Computed values

When zinc-blende Si$_{0.5}$Ge$_{0.5}$ (+0.75% (001) biaxial strain) is calculated with PBE, the mean atomic volume is 22 Å3/atom.
We ran HSE06 on a 2D slab of ordered Bi$_2$S$_{1.5}$Te$_{1.5}$ and found that its computed smallest direct gap is 1.786 eV.
We ran PET-OMat-S (machine-learned potential) on ordered Hf$_{0.5}$Zr$_{1.5}$NbN$_3$ (P3m1) (-1% (0001) biaxial strain) and found that its strain energy is 2.630 meV atom⁻¹ and its avg. in-plane stress (+ = tension) is -3.662 GPa.
When Sc3AlN (Pm-3m) (on the lattice of Sc3InN) is calculated with PBEsol, the electronic density of states near the Fermi level (within about 0.2 eV) is 0.451 states/eV per atom.